| Formula | Space group | Case | observed | Functional | Remark | Result |
|---|---|---|---|---|---|---|
| CdHgTe2 | P3m1 | (11-20) facet, 9.2 Å slab | - | DFT (LDA) | - | calculated direct band gap 1.110 eV |
| Cd4HgTe5 | I-4 | (100) facet, 15.4 Å slab | - | DFT (PBEsol) | - | average nearest-neighbour interatomic distance 2.746 Å; separation of the film's two opposite outermost atomic planes 14.88 Å; minimum distance between any two atoms 2.649 Å |
| Be2Ge2As3P | Pm | - | - | PET-OMat-S (machine-learned potential) | - | mean atomic volume 19.8 Å³/atom |
| hcp Mg | P63/mmc | - | a = 3.209, c = 5.21 Å (298 K), density 1.74 g/cm³ (HCP, 298 K) | DFT (PBEsol) | - | lattice parameter a 3.175 Å; cell length c 5.153 Å; crystal density 1.794 g/cc; average nearest-neighbour interatomic distance 3.162 Å; mean Mg–neighbor distance (12 nearest neighbors) 3.169 Å |
| beta-copper(I) chloride | - | (10-10) facet, 13.2 Å slab | - | vdW-DF | - | EA 4.26 eV |
| NaLi2Sb | P6_3mc | - | - | DFT (LDA) | - | E_form -0.58 eV per atom |
| HfTaCN | R3m | (11-20) facet, 4.7 Å slab | - | rev-vdW-DF2 | - | DOS within ~0.2 eV of E_F 0.521 states/eV per atom |
| Ti2Pt2GeSi | P-4m2 | substitutional Ta on the Ti site (Ta_Ti) (site 1 of 2), doped with 25% tantalum and biaxially strained by -0.75% in the (001) plane | - | DFT (PBE) | - | calculated maximum bandgap in the neighbourhood of the Fermi energy 0.909 eV; calculated E_LUMO − E_HOMO 0.000 eV |
| Ga4AsN3 | P-43m | Pb substituting for Ga, 1 in 16 | - | DFT (PBEsol) | - | ΔE_sub 2.16 eV |
| PdAl | - | thin film exposing the (110) face, ~9 Å thick, outermost Al replaced by Ti | - | DFT (PBE) | - | work function φ 4.06 eV |
| GeSi2N4 | Imma | Bi substituting for Ge, 1 in 4 | - | optB88-vdW | doubtful: it includes the strain energy of another functional's geometry | ΔE_sub 6.13 eV |
| LiZnN | F-43m | (110) surface, 6.9 Å film | - | PBE+D3(BJ) | - | ionisation energy 2.89 eV |
| InAlTe2 | P-6m2 | - | - | r²SCAN+D3(BJ) | - | elastic stiffness c33 28.63 GPa; elastic stiffness c44 7.97 GPa; Poisson's ratio (Hill) 0.248 |
| Sc2AlInO6 | R3 | - | - | DFT (PBEsol) | - | calculated E_g 3.77 eV |
| NbS2 | P63/mmc | sheet, 5 layers | - | PBE+D3(BJ) | - | average nearest-neighbour interatomic distance 2.467 Å; thickness d from the bottommost to the topmost atom 26.31 Å; average interlayer distance d 5.790 Å |
| Al2Ga2P3As | Amm2 | - | - | GW (G0W0 from PBE) | - | calculated E_g 1.98 eV |